| compound | space group | system | functional | remark | result |
|---|---|---|---|---|---|
| Pb3HfSn2S9 | Cmmm | - | DFT (PBE) | doubtful: it includes the strain energy of another functional's geometry | energy of formation -0.38 eV per atom |
| Ag2In | P6_3/mmc | at a pressure of 5 GPa | DFT (PBE) | - | lattice constant a 4.746 Å; lattice constant c 5.737 Å; density 9.811 g/cm³; mean distance to the nearest neighbour 2.783 Å; shortest distance from In to its first shell of neighbours 2.740 Å; longest distance from In to its first shell of neighbours 3.093 Å |
| ScGaO3 | Cm | - | MACE-MPA-0 (machine-learned potential) | - | energy of formation -2.77 eV per atom |
| Li3SbTe4 | Amm2 | - | DFT (PBE) | - | volume 25.9 Å³ per atom |
| Ag3CuCo2Sn2 | Amm2 | +1.5% uniaxial strain along [100] | CHGNet 0.3.0 (machine-learned potential) | - | energy relative to the unstrained cell 0.919 meV/atom; uniaxial stress, positive in tension 1.165 GPa |
| TaRu3 | Pm-3m | lattice fixed to that of TaCo3 | MACE-MPA-0 (machine-learned potential) | - | lowest optical phonon at the zone centre (negative if imaginary) 183.6 cm⁻¹ |
| GOS (Gd2O2S) | I4/mmm | - | DFT (PBEsol) | without LO-TO splitting | top optical phonon 540 cm⁻¹ |
| cubic potassium bismuthide | - | - | DFT (PBEsol) | - | bulk modulus 13 GPa |
| CuAu-ordered GaAlAs2 | P-4m2 | - | SevenNet-l3i5 (machine-learned potential) | without LO-TO splitting | top optical phonon 333 cm⁻¹ |
| TaSbO5 | Pmmm | - | DFT (PBE) | - | highest zone-centre vibration of the computed cell 879.3 cm⁻¹; energy relative to the Pmma order 17.92 meV/atom |
| CdSiCS | P3m1 | - | DFT (PBEsol) | - | energy of formation 0.05 eV per atom |
| Ag2Cu3Se4 | P-43m | - | SevenNet-l3i5 (machine-learned potential) | - | energy of formation 0.01 eV per atom |